Within DFT-r2SCAN, a (211)-oriented L21 MnPd2Ge surface is found to have a specific surface energy of 1.22 J m-2. tetragonal lithium calcium orthosilicate (Li2CaSiO4) (I-42m) was studied in DFT-r2SCAN, where its ρ equals 2.97 g cm⁻³, its energy relative to competing phases equals -19 meV/atom and its cohesive energy (E_coh) equals 5.57 eV atom⁻¹.